Calculations on As replacing Ge (As(Ge)) in Sn2GeSi9 [P3m1] (1 in every 4 substituted) with r2SCAN meta-GGA yield a density of states within about 0.4 eV of the Fermi level of 0.143 states/eV per atom.
Calculations on Ni6Pt2FeMn3 [Pmm2] with r2SCAN meta-GGA yield a density of states within about 0.4 eV of the Fermi level of 0.533 states/eV per atom, a spin polarisation near the Fermi level of -30.69 % and a largest spin moment on one atom of 3.847 μB.
With GAM, we obtain for Zn replacing Co (Zn(Co)) in NiCo3As3S5 [R3] (1 in every 6 substituted) a density of states within about 0.4 eV of the Fermi level of 0.447 states/eV per atom.
With v2-sregTM, we obtain for neutral antisite Au on the Nb sublattice (Au(Nb)) (next to 14 Nb) in Au2Nb5 [I4/mmm] (cell size N_atoms = 35) a density of states within about 0.4 eV of the Fermi level of 0.852 states/eV per atom.
With r2SCAN meta-GGA, we obtain for Ga replacing Al (Ga(Al)) in τ-manganese aluminum (1 in every 16 substituted) a density of states within about 0.4 eV of the Fermi level of 0.519 states/eV per atom, a spin polarisation near the Fermi level of -38.94 % and a largest spin moment on one atom of 2.824 μB.
Calculations on Cu4Sr3As4 [P-3m1] with HISS yield a density of states within about 0.4 eV of the Fermi level of 0.303 states/eV per atom.
With SG4, we obtain for In replacing Ga (In(Ga)) in GaAu2BaGe [I-4m2] (with 20% indium) a density of states within about 0.4 eV of the Fermi level of 0.487 states/eV per atom.
Calculations on Cu replacing Ag (Cu(Ag)) (site 2 of 4) in AlAg [Fmm2] (1 in every 12 substituted) with DFT-LDA yield a density of states within about 0.4 eV of the Fermi level of 0.357 states/eV per atom.
With BEEF-vdW, we obtain for As replacing S (As(S)) (3-fold site) in FeU2S5 [C2/c] (1 in every 20 substituted) a density of states within about 0.4 eV of the Fermi level of 1.235 states/eV per atom, a spin polarisation near the Fermi level of 75.62 %, a net spin moment of the cell of 15.01 μB and a largest spin moment on one atom of 1.846 μB.
Calculations on neutral antisite Ni on the Au sublattice (Ni(Au)) in Sn2Ni3Au2 [R-3m] (cell size N_atoms = 28) with DFT (PBEsol) yield a density of states within about 0.4 eV of the Fermi level of 0.557 states/eV per atom.
With r2SCAN meta-GGA, we obtain for a neutral vacancy on the Pt sublattice (V(Pt)) in Pt2YMg4 [P4_2/mnm] (cell size N_atoms = 28) a density of states within about 0.4 eV of the Fermi level of 0.516 states/eV per atom.
With r2SCAN+SOC, we obtain for a neutral Hf-on-Nb antisite in HfNbN2 [Pbcm] (32-atom cell) a density of states within about 0.4 eV of the Fermi level of 0.299 states/eV per atom.
With TASK, we obtain for a neutral Pd vacancy in YbPd [Pm-3m] (32-atom cell) (remark: doubtful) a density of states within about 0.4 eV of the Fermi level of 0.294 states/eV per atom.
Calculations on CaMgAgAu4 [I-4m2] with HSE12s yield a density of states within about 0.4 eV of the Fermi level of 0.285 states/eV per atom and an energy of mixing from CaMgAg5 and CaMgAu5 in the I-4m2 structure of -38.83 meV/atom.
With DFT-LDA, we obtain for a neutral Al vacancy (site 2 of 2) in Hf4Ti2Al3C3 [C2/c] (24-atom cell) a density of states within about 0.4 eV of the Fermi level of 0.492 states/eV per atom.
With SG4, we obtain for Zn replacing Au (Zn(Au)) in AuRhMg2 [P4/mmm] (1 in every 8 substituted) a density of states within about 0.4 eV of the Fermi level of 0.309 states/eV per atom.
Calculations on a neutral vacancy on the Au sublattice (v(Au)) in AuV2S4 [Imm2] (cell size N_atoms = 35) with DFT (PBEsol) yield a density of states within about 0.4 eV of the Fermi level of 0.611 states/eV per atom.
Calculations on a neutral vacancy on the Hf sublattice (V(Hf)) (13-fold site) in Hf3Co2Si4 [C2/m] (cell size N_atoms = 27) with r2SCAN meta-GGA yield a density of states within about 0.4 eV of the Fermi level of 0.502 states/eV per atom.
With MS-PBEl, we obtain for Al substituting for Si (site 2 of 2) in LaThPt4Si4 [C2/m] (1 in 12) (remark: doubtful: the cells may differ in a second way, such as a distortion that only some of them made, so their differences needn't come from the stated change) a density of states within about 0.4 eV of the Fermi level of 0.453 states/eV per atom.
With DFT-LDA, we obtain for a neutral vacancy on the Ge sublattice (V(Ge)) in Ti5Ge2Sb [I4/mcm] (cell size N_atoms = 32) a density of states within about 0.4 eV of the Fermi level of 1.098 states/eV per atom.
With r2SCAN meta-GGA, we obtain for a neutral interstitial O atom (O(i)) in InPtTi6 [Pm-3] (cell size N_atoms = 32) a density of states within about 0.4 eV of the Fermi level of 1.027 states/eV per atom.
Calculations on In3Pt2Rh2Sc [Cm] with DFT (PBEsol) (remark: doubtful: the cells may differ in a second way, such as a distortion that only some of them made, so their differences needn't come from the stated change) yield a density of states within about 0.4 eV of the Fermi level of 0.384 states/eV per atom.
With BEEF-vdW, we obtain for a neutral vacancy on the Pd sublattice (V(Pd)) (12-fold site) in Pd5La2Si2 [P4/mmm] (cell size N_atoms = 36) a density of states within about 0.4 eV of the Fermi level of 0.469 states/eV per atom.
With mBEEF, we obtain for a neutral vacancy on the Hf sublattice (V(Hf)) (site 2 of 3) in ZrHf3Se7Te [P3m1] (cell size N_atoms = 36) a density of states within about 0.4 eV of the Fermi level of 0.306 states/eV per atom.
With r2SCAN meta-GGA, we obtain for a neutral vacancy on the Sc sublattice (V(Sc)) (next to 12 Fe and 4 Sc) in Fe8Sc3Mg [R3m] (cell size N_atoms = 36) a density of states within about 0.4 eV of the Fermi level of 0.831 states/eV per atom, a spin polarisation near the Fermi level of -58.16 %, a net spin moment of the cell of 50.63 μB and a largest spin moment on one atom of 2.700 μB.
Calculations on InPdSr [Pnma] with rev-vdW-DF2 yield a density of states within about 0.4 eV of the Fermi level of 0.531 states/eV per atom.
Calculations on Ge replacing Ga (Ge(Ga)) in Ga3Sc10As3 [P-62m] (1 in every 6 substituted) with r2SCAN+SOC yield a density of states within about 0.4 eV of the Fermi level of 0.629 states/eV per atom.
Calculations on GaCu2AuTe4 [Amm2] with DFT (PBEsol) yield a density of states within about 0.4 eV of the Fermi level of 0.431 states/eV per atom.
With DFT (PBEsol), we obtain for AlIr2Ti [I4/mmm] a density of states within about 0.4 eV of the Fermi level of 0.280 states/eV per atom.
Calculations on Pb replacing Ge (Pb(Ge)) in Rh2SrSiGe [I4mm] (1 in every 5 substituted) with GAM yield a density of states within about 0.4 eV of the Fermi level of 0.400 states/eV per atom.
Calculations on As substituting for S (site 6 of 8) in Ta2WMoS8 [P3m1] (1 in 32) with optB88-vdW yield a density of states within about 0.4 eV of the Fermi level of 0.424 states/eV per atom.
With SOGGA, we obtain for Rh2LaP2 [Fmmm] a density of states within about 0.4 eV of the Fermi level of 0.406 states/eV per atom.